At the r2SCAN meta-GGA level, MgHgS$_2$ (R$\bar{3}$m) (at 2 GPa) shows a calculated smallest direct gap of 2.264 eV.